DFT results

rev-vdW-DF2 with HSE06 band edges run on monoclinic Ga₂O₃, bismuth at the gallium position, 4i Wyckoff site, 6 O neighbours, mean distance 2.00 Å, chemical potentials set to the elemental phases (remark: not checked against measurements) finished: formation energy with Fermi level in mid gap = 3.48 eV, most stable charge with Fermi level in mid gap = 0.00 e
rev-vdW-DF2 with HSE06 band edges run on antiferroelectric PbZrO₃, magnesium at the zirconium position, using elemental reference phases for the atomic chemical potentials (remark: not checked against measurements) finished: formation energy with Fermi level in mid gap = 3.42 eV, most stable charge with Fermi level in mid gap = -2 e
rev-vdW-DF2 with HSE06 band edges run on ZrO2 in P42/nmc, interstitial B, with the pure elements as reservoirs (remark: a lower state may be missing; not checked against measurements) finished: formation energy with Fermi level in mid gap = -0.91 eV, most stable charge with Fermi level in mid gap = 3 e
r²SCAN with HSE06 band edges run on tetragonal perovskite BaTiO₃, chromium at the barium position, using elemental reference phases for the atomic chemical potentials (remark: the perfect host is probably unstable at 0 K; not checked against measurements) finished: formation energy with Fermi level in mid gap = 3.31 eV, most stable charge with Fermi level in mid gap = 3 e